Calculated properties

formula; space group; system; theory; remark; surface energy [J/m²]
tetragonal Ru5 Y1 Zr4; P4/mmm; (110) surface, film thickness 6.9 Å; r2SCAN meta-GGA; -; 2.26
Zr2S3; C2/m; (010) surface, 5.4 Å film; HSE06 hybrid DFT; doubtful: it includes the strain energy of another functional's geometry; 0.59
Mg2HgZn2Te5; Imm2; (100) surface, 4.4 Å film; GGA-PBEsol; -; 0.26
tetragonal As1 Ba1 Cu1; I4_1md; (110) surface, film thickness 9.4 Å; r2SCAN+SOC; doubtful: it includes the strain energy of another functional's geometry; 0.60
LiCl; P42/mnm; (100) surface, 13.1 Å film; r2SCAN+D4; -; 0.23
Ru2Ni; Cmcm; (001) surface, 10.5 Å film; PET-OMat-S (machine-learned potential); -; 2.35
orthorhombic Bi2 S1 Se2; Pnma; (010) surface, film thickness 8.1 Å; r2SCAN meta-GGA; -; 0.29
BaAg3Sb2; C2/m; (110) surface, 8.8 Å film; r2SCAN+SOC; doubtful: it includes the strain energy of another functional's geometry; 0.58